According to r2SCAN+rVV10, PtHf₂S₅ (C2/m) has a density of 6.67 g/cm³, an energy above competing phases of 34 meV/atom and a cohesive energy of 5.81 eV/atom.
At the HSE06 level, strontium aluminosilicate (P4̄) shows a computed least direct gap of 6.75 eV.
At the r2SCAN+rVV10 level, LaMg₃InAs₄ (R3m) shows a formation energy of -0.90 eV/atom.
At the r2SCAN level, ScVCoB₆ (Pbam) shows a volume of 8.2 Å³/atom.
At the r2SCAN+U+rVV10 level, Ta2MoO7 (Cm) (remark: the magnetic order is undecided) shows a largest atomic moment of 1.08 μB, a magnetisation of 0.06 T and a lead of parallel spins over the best other order of -15 meV per magnetic atom.
At the r2SCAN+rVV10 level, PtSiSb₂ (P2₁/c) shows a volume of 23.0 Å³/atom.
At the r2SCAN level, the Ag₃Ni₂O₆(0001) surface (P6₃/mcm) shows an ionization energy of 3.99 eV.
At the r2SCAN level, CrGe₂ (Pnma) shows a largest atomic moment of 2.59 μB, a magnetisation of 0.00 T, a size of the spin polarisation at Fermi level of 0.00 % and a lead of parallel spins over the best other order of -74 meV per magnetic atom.
According to HSE06, CuAlSeS (Pna2₁) has a net magnetic moment of 0.00 μB/atom.
According to HSE06, Y₂Mn₂O₇ (Fd3̄m) has a computed band gap of 2.71 eV.
At the r2SCAN level, In2RuO6 (P-31m) shows a net magnetic moment of 0.22 μB/atom.
According to r2SCAN+rVV10, Tl₁₀Sb₉Te₂₀ (I4/m) has a computed band gap of 0.00 eV.
At the r2SCAN level, Zn₉Fe₃N₈ (P1̄) shows a volume of 11.4 Å³/atom.
At the r2SCAN+rVV10 level, SnIrS₄ (C2/m) shows a formation energy of -0.38 eV/atom.
At the r2SCAN level, the ZrTiVMn₃(0001) surface (P3̄m1) shows a surface energy of 2.32 J/m2.
At the r2SCAN level, MoCu₃ (P4/mmm) shows a density of 9.50 g/cm³, an energy above competing phases of 134 meV/atom, a cohesive energy of 4.19 eV/atom and a states at Fermi level of 0.47 per eV per atom.
According to r2SCAN, Ga7Ge2 (C2/m) has a volume of 20.4 Å³/atom.
At the r2SCAN+rVV10 level, the thallium gallium diselenide(001) surface (P4₁2₁2) shows a surface energy of 0.24 J/m2.
According to r2SCAN+U, Cu₂NiO₃ (C2/m) has a largest atomic moment of 1.65 μB, a magnetisation of 0.00 T and a lead of parallel spins over the best other order of -31 meV per magnetic atom.
According to r2SCAN+rVV10, SrHgSn (P3m1) has a density of 7.39 g/cm³, a cohesive energy of 2.66 eV/atom and a states at Fermi level of 0.436 per eV per atom.
According to r2SCAN+U, Ba2BiFeO6 (Fm-3m) has a computed least direct gap of 0.44 eV.
At the r2SCAN level, the (001) surface of TaCuSi (Pnma) shows a work function of 4.49 eV.
At the r2SCAN+U level, AcNiO₃ (Pm3̄m) shows a net magnetic moment of 0.20 μB/atom.
According to r2SCAN+U, In3MoO6 (P1) has a largest atomic moment of 1.74 μB, a magnetisation of 0.00 T and a lead of parallel spins over the best other order of -26 meV per magnetic atom.